When CaRu2Ni3 (space group P6/mmm) is calculated with r²SCAN, the average volume per atom is 15.0 A^3/atom. When LiBaCaCuO4 (space group Pmmm) (1/1 superlattice) is calculated with GGA-PBEsol, the m_h* (harmonic average over directions) is 0.976 m_e.